First-principles data

When C on O's site next to Y on Hf's site in monoclinic HfO2 (P21/c) (charge +2, spin 1/2, on the O site with 3 Hf at a mean 2.08 Å, about C1 symmetry, nucleus: Hf with 6 O at 2.03 to 2.28 Å and 1 C at 2.52 Å, 2.52 Å from the atom with the most spin) is calculated with r2SCAN on HSE06 geometries (remark: the isotropic part lacks core polarization), the isotropic component of the ¹⁷⁷Hf hyperfine tensor is 57.0 MHz and the dipolar ¹⁷⁷Hf hyperfine coupling constant T (A∥ = a_iso + 2T) is 6.08 MHz.
When the Al(Zr)-H(i) complex in HfZrO4 (Pc) (polar orthorhombic phase, Hf and Zr in alternate (001) planes, charge -1, spin 1/2, about C1 symmetry, nucleus: Hf with 7 O at 2.05 to 2.27 Å, 3.28 Å from the atom with the most spin) is calculated with DD-PBE0 on HSE06 geometries (remark: hardly checked against measurements for such a metal; this charge is never the stable one; the isotropic part lacks core polarization), the isotropic component of the ¹⁷⁷Hf hyperfine tensor is -9.11 MHz and the dipolar ¹⁷⁷Hf hyperfine coupling constant T (A∥ = a_iso + 2T) is 3.88 MHz.